With VASP (LAK), we obtain for MgZnCd2Se4 on GaInAs2 (ε = +0.9%) with cation-first stacking (remark: positive if it keeps its carrier in the second material) a valence band discontinuity of 1.46 eV.

With r2SCAN meta-GGA, we obtain for hexagonal Co2In4Sm3 in P-6 (remark: 4f moments left out) a magnetic moment per atom of 0.00 μB/atom.

With HSE06 hybrid DFT, we obtain for wurtzite cadmium selenide in P63mc a calculated smallest direct gap of 1.54 eV. As measured, it has a band gap of 1.74 eV (α, 298 K).

With r2SCAN+rVV10, we obtain for ScTe in Fm-3m an E_f of -1.29 eV atom⁻¹.